Calculated properties

crystal & space group & system & method & remark & result \\
\hline
amorphous In-Ga-O with In:Ga = 3:1 & - & O atom (bonded to 3 In; 2.68 Å from the defect) at interstitial H (charge -1; as H on metal; nearest metals In at 1.8 Å, In at 2.1 Å, In at 2.3 Å, In at 2.8 Å and In at 3.5 Å) & DFT (r2SCAN) & such values missed their lab check; a learned potential made the glass; usually not the lowest form at this charge; the sign means little, as η is near 1 & ¹⁷O quadrupole coupling constant (C_Q) -1.88 MHz; electric-field-gradient (EFG) asymmetry η 0.91 \\
amorphous Ga-Zn-O with Ga:Zn = 2:1 & - & O atom (bonded to 3 Ga at 1.84 to 1.93 Å), defect-free, quenched sample 6 & r2SCAN with semicore states & such values missed their lab check; a learned potential made the glass & ¹⁷O quadrupole coupling constant (C_Q) 5.57 MHz \\
cubic Dy$_{2}$O$_{3}$ & - & Cu atom occupying a Dy lattice site, Wyckoff 8a site with 6 O neighbours, mean distance 2.28 Å, chemical potentials set to the elemental phases & r2SCAN with HSE06 band edges & the guest's 4f shell is frozen; not checked against measurements & formation energy ΔE$_f$ with the Fermi level at the center of the bandgap 9.01 eV; preferred defect charge q with the electron chemical potential at mid-gap -1 e \\
In-Ga-Zn oxide (amorphous, 2:3:1 metal atomic ratio) & - & O atom (bonded to 2 In and 1 Ga; 2.94 Å from the defect) at interstitial H (charge -1; as a hydroxyl; nearest metals Ga at 2.3 Å, Ga at 2.4 Å, In at 2.7 Å, In at 2.8 Å and In at 3.0 Å) & HSE06 on r2SCAN geometries & such values missed their lab check; a learned potential made the glass; metals trap two of the electrons, and in HSE06 such forms are almost never as stable as charge +1; includes a lasting rearrangement of the glass & ¹⁷O quadrupole coupling constant (C_Q) -3.28 MHz \\
a-In-Sn-O (In:Sn = 5:1) containing an H_i defect & - & Fermi level at the conduction band minimum, against ½H2 & hybrid DFT (HSE06) & a learned potential made the glass; the activation energy is too high, to judge by measurements on In-Ga-Zn oxides & inter-sample standard deviation of the lowest formation energy plus the long-range migration barrier, charge state +1 0.07 eV \\
cubic CoAl & Pm$\bar{3}$m, No. 221 & under a constant hydrostatic tension of 2 GPa, in tension along [111], other stresses relaxed, stress and strain counted from the hydrostatic state & DFT (r2SCAN) & run without spin, though a magnetic state lies lower at the highest stress & volume change at 15% tensile strain 9.1 %; volume change at 17.5% tensile strain 10.5 %; volume change at 20% tensile strain 11.9 %; volume change at 22.5% tensile strain 13.2 %; volume change at 25% tensile strain 14.5 %; volume change at 27.5% tensile strain 15.7 % \\
beta-Ga$_2$O$_3$ & - & pair made of Be on the Ga site and S on the O site (BeGa–SO), charge 0, spin 1/2, on the Ga site with 4 O at a mean 1.84 Å and the O site with 3 Ga at a mean 1.91 Å, about Cs symmetry, nucleus: S with 1 Be at 2.17 Å and 2 Ga at 2.32 Å, part of the defect and with the most spin & r2SCAN on HSE06 geometries & this charge is never the stable one; the isotropic part lacks core polarization & isotropic ³³S hyperfine constant 48.8 MHz; anisotropic ³³S hyperfine parameter b (A∥ = a + 2b) 69.4 MHz \\
hydroxylated monoclinic ZrO$_2$($\bar{1}$11) with 4.5 bridging OH/nm² & - & reaction O-Zr(C5H5)(NMe2)2* + O3 → O-Zr(C5H5)(NMe2)(NMeCH2-OOOH)* (oxidant's insertion; following O-H* + ZrCp(NMe2)3 → O-Zr(C5H5)(NMe2)2* + HNMe2; the grafted Zr is bonded to two O of the surface), 1.33 nm² cell & HSE06-D3(BJ)//r2SCAN+rVV10 & not checked against measurements; a barrierless path may exist; a lower path may exist; a spin crossing wasn't calculated; one determinant describes ozone poorly; other bonds change too & TS energy vs. separated reactants 0.08 eV; ΔE‡_rev, largest rise from a minimum to a saddle 2.82 eV \\